{"formula": "VMgN2", "sg": "R-3m, #166", "xc": "r2SCAN", "formation energy from the elements [eV atom⁻¹]": -1.18}
{"formula": "Tc2LaNaO6", "sg": "Pmc21, #26", "xc": "r2SCAN", "maximum local moment m_max [μB]": 1.38, "magnetisation μ_0M [T]": 0.00, "FM stabilisation energy against the most favourable competing order [meV per magnetic atom]": -300}
{"formula": "MnRb2F5", "sg": "P4/mmm, #123", "xc": "r2SCAN+rVV10", "formation energy from the elements [eV atom⁻¹]": -3.05}
{"formula": "Hg2CsF6", "sg": "P4/mmm, #123", "xc": "r2SCAN", "volumetric mass density [g/cm³]": 6.14, "cohesive energy per atom [eV atom⁻¹]": 2.55, "density of states at the Fermi energy [per eV per atom]": 0.278}
{"formula": "CoMnSi", "sg": "P4/nmm, #129", "xc": "r2SCAN", "volumetric mass density [g/cm³]": 6.18, "cohesive energy per atom [eV atom⁻¹]": 4.58, "density of states at the Fermi energy [per eV per atom]": 0.238}
{"formula": "CrCo3I8", "sg": "Cc, #9", "xc": "r2SCAN+U+rVV10", "volumetric mass density [g/cm³]": 5.42, "ΔE vs. competing phases [meV atom⁻¹]": 21}
{"formula": "CsAu2Te", "sg": "R-3m", "xc": "r2SCAN+rVV10", "volumetric mass density [g/cm³]": 7.54, "cohesive energy per atom [eV atom⁻¹]": 3.04}
{"formula": "HgAg2P2", "sg": "Cmcm, #63", "xc": "r2SCAN+rVV10", "net magnetic moment μ [Bohr magnetons per atom]": 0.00}
{"formula": "CuNa3Te2", "sg": "Ibam, #72", "xc": "r2SCAN", "net magnetic moment μ [Bohr magnetons per atom]": 0.00}
{"formula": "Cu2Sb2Si2O11", "sg": "C2/m, #12", "xc": "r2SCAN+D4", "atomic volume [Å³/atom]": 14.9}
{"formula": "CoGeTe", "sg": "P21/c, #14", "xc": "HSE06", "calculated minimum direct band gap [eV]": 0.99, "measured": "CoGeTe (orthorhombic, Pbca): band gap 0.6 eV (approximate)"}
{"formula": "orthorhombic FeLuO3", "sg": "Pnma, #62", "case": "compare: mixture", "xc": "RPBE against the same mixture", "RPBE energy relative to the mixture of competing phases [meV atom⁻¹]": 39}
{"formula": "LuTlSe2", "sg": "R-3m, #166", "case": "compare: elements", "xc": "PBE", "DFT-PBE energy gap E_g [eV]": 1.05}
{"formula": "Na3CuC4", "sg": "R-3m", "xc": "r2SCAN", "r2SCAN-calculated ε_inf": 3.15}
{"formula": "Ce3Np2O10", "sg": "R-3m", "xc": "r2SCAN", "volumetric mass density [g/cm³]": 8.74, "ΔE vs. competing phases [meV atom⁻¹]": 1, "cohesive energy per atom [eV atom⁻¹]": 6.98}
{"formula": "matlockite-type BaIF", "xc": "rev-vdW-DF2", "volumetric mass density [g/cm³]": 5.50, "ΔE vs. competing phases [meV atom⁻¹]": -65, "measured": "BaIF (P4/nmm): density 5.45 g/cm³ (Eu-doped)"}
{"formula": "ordered Hf2Ta0.5Nb1.5O9", "sg": "P1, #1", "xc": "HSE06", "calculated energy band gap [eV]": 3.96}
{"formula": "InPdCo2Se4", "sg": "P-42m, #111", "xc": "r2SCAN", "atomic volume [Å³/atom]": 23.1}
{"formula": "LiNaSe", "sg": "Pnma, #62", "xc": "r2SCAN", "volumetric mass density [g/cm³]": 3.10, "ΔE vs. competing phases [meV atom⁻¹]": -12, "cohesive energy per atom [eV atom⁻¹]": 3.09}
{"formula": "PuNi3-type Ir3Y", "xc": "PBE", "atomic volume [Å³/atom]": 17.8}
{"formula": "chalcopyrite InAgTe2", "xc": "PBE", "volumetric mass density [g/cm³]": 5.66, "cohesive energy per atom [eV atom⁻¹]": 2.71, "measured": "density 6.12 g/cm³ (chalcopyrite, X-ray), cohesive energy 2.68 eV per atom (mass spectrometry)"}
{"formula": "δ′-SrSiO3", "sg": "P21/c, #14", "xc": "G0W0@r2SCAN", "minimum direct G0W0 band gap (r2SCAN starting point) [eV]": 7.86, "difference between the direct and fundamental band gaps (G0W0 from r2SCAN) [eV]": 0.01}
{"formula": "Ir5ReTa2B", "sg": "P4/nmm, #129", "xc": "r2SCAN", "shear elastic modulus [GPa]": 175, "Young's modulus of elasticity [GPa]": 447}
{"formula": "InN3", "sg": "R-3m, #166", "xc": "HSE06, on r2SCAN's cells", "pressure coefficient of the HSE06 band gap [meV per GPa]": -126.0, "volume deformation potential a_V of the HSE06 bandgap [eV]": 1.98}